* Sc2Co3Ga (R-3m): DFT-HSE06 bulk modulus B 148 GPa
* barium aluminum tantalate (Fm-3m): r²SCAN+D3(BJ) low-frequency dielectric constant 23.0
* MnFeZnAl3 (I4/mmm), fixed MnFeAgAl3 cell: PBEsol+DMFT maximum PM-phase persistent d-shell moment 1.932 μB, max. instantaneous d moment 2.499 μB
* lithium hexachlorohafnate (R-3), -1% axial strain in the [11-20] direction: r²SCAN+D3(BJ) atomic volume 22.1 Å³/atom
* stannite copper zinc silicon selenide: DFT (LDA) atomic volume 20.1 Å³/atom
* Ti3Ir2Ga3 (P-62m): DFT-r2SCAN lowest optical phonon frequency at Γ (imaginary shown as negative) 107.0 cm-1
* CsSnF2Br (Cm), -0.75% uniaxial strain along [010]: DD-PBE0 computed E_gap 5.07 eV
* MgTiCuPt (F-43m): DFT-r2SCAN intrinsic resistivity at 300 K 39.0 μΩ cm